Calculated properties

orthorhombic Cu₂InMn₆ (No. 71)
functional: r2SCAN+rVV10
remark: not the ground state; doubtful
N(E) within ~0.2 eV of EF: 0.719 states/eV per atom

orthorhombic BiSb₃Ti₂ (No. 42), +1% biaxial strain in the (001) plane
functional: WC
N(E) within ~0.2 eV of EF: 0.366 states/eV per atom

cubic Po₃Sc₄Te (No. 221)
functional: optB88-vdW
N(E) within ~0.2 eV of EF: 0.945 states/eV per atom
G_VRH: 22.78 GPa
Hill Young's modulus EH: 60.37 GPa
elastic stiffness constant C11: 136.8 GPa
elastic stiffness constant C12: 17.75 GPa
elastic stiffness constant C44: 10.39 GPa

tetragonal Ba₂CaRuSe₆ (No. 87), +1.2% biaxial strain in the (001) plane
functional: PBEsol
N(E) within ~0.2 eV of EF: 0.776 states/eV per atom
DOS spin polarization near EF: -25.42 %
maximum local spin moment: 0.415 μ_B
E(ε) − E(0): 3.122 meV/atom
mean in-plane normal stress in the tension-positive convention: 1.381 GPa

cubic CoIr₃ (No. 221), +2.4% biaxial strain in the (001) plane, other dimensions held
functional: SCAN+rVV10
N(E) within ~0.2 eV of EF: 1.336 states/eV per atom
average electron speed at the Fermi level: 4.138 10⁵ m/s
E(ε) − E(0): 39.97 meV/atom
mean in-plane normal stress in the tension-positive convention: 19.08 GPa

cubic Ag₄BaY (No. 216)
functional: LDA
N(E) within ~0.2 eV of EF: 0.782 states/eV per atom

tetragonal CdNiPt₄ (No. 123)
functional: LDA
N(E) within ~0.2 eV of EF: 1.015 states/eV per atom
G_VRH: 79.44 GPa
Hill Young's modulus EH: 215.6 GPa
elastic stiffness constant C11: 380.2 GPa
elastic stiffness constant C12: 164.2 GPa
elastic stiffness constant C13: 213.9 GPa

Hf2In2C (R-3m), +3% biaxial strain in the (0001) plane
functional: HSE06
N(E) within ~0.2 eV of EF: 0.287 states/eV per atom
E(ε) − E(0): 26.95 meV/atom
mean in-plane normal stress in the tension-positive convention: 7.005 GPa

GeSbTe3 (R3m), +4.5% biaxial strain in the (0001) plane, other dimensions held
functional: r2SCAN+rVV10
N(E) within ~0.2 eV of EF: 0.683 states/eV per atom
mean in-plane normal stress in the tension-positive convention: 3.531 GPa

orthorhombic NSiZr₂ (No. 71)
functional: PBEsol
N(E) within ~0.2 eV of EF: 0.548 states/eV per atom
average electron speed at the Fermi level: 3.573 10⁵ m/s

rhombohedral Fe₄Ga₂Ni (No. 166), -1.5% biaxial strain in the (0001) plane
functional: MS-B86bl
N(E) within ~0.2 eV of EF: 0.479 states/eV per atom
DOS spin polarization near EF: 2.28 %
maximum local spin moment: 2.312 μ_B

MoAg4 (I4/mmm)
functional: HSE06
N(E) within ~0.2 eV of EF: 0.357 states/eV per atom

tetragonal AsCaHMn (No. 129)
functional: v2-sregTM
N(E) within ~0.2 eV of EF: 0.394 states/eV per atom
DOS spin polarization near EF: -26.73 %
maximum local spin moment: 1.950 μ_B

CoPt6In (P4/mmm), +0.5% biaxial strain in the (001) plane
functional: PBEsol
remark: not the ground state
N(E) within ~0.2 eV of EF: 1.173 states/eV per atom
DOS spin polarization near EF: -24.77 %
maximum local spin moment: 2.073 μ_B
magnetocrystalline anisotropy energy (positive for an easy axis): 0.008 meV/atom
MAE per unit volume (positive for easy-axis anisotropy): 0.083 MJ/m³
mL (most magnetic element): 0.024 μ_B

Ni3Au3Sn2 (Pm), +0.8% biaxial strain in the (001) plane
functional: PBEsol
N(E) within ~0.2 eV of EF: 0.519 states/eV per atom
E(ε) − E(0): 0.385 meV/atom
mean in-plane normal stress in the tension-positive convention: 0.600 GPa

CaAg2Ge2 (I4/mmm), +4.5% biaxial strain in the (001) plane
functional: TM
N(E) within ~0.2 eV of EF: 0.306 states/eV per atom
E(ε) − E(0): 23.83 meV/atom
mean in-plane normal stress in the tension-positive convention: 3.442 GPa